Simulation summary

Formula, Space group, Functional, Result
CaSc2O4, Cmcm, r²SCAN, nearest neighbours (Sc–O) 2.03 Å; nearest neighbours (Ca–O) 2.28 Å
antiperovskite Sm3InN, -, r²SCAN, rms displacement along one axis at 0 K (Sm) 0.035 Å; rms displacement along one axis at 0 K (In) 0.040 Å; rms displacement along one axis at 0 K (N) 0.058 Å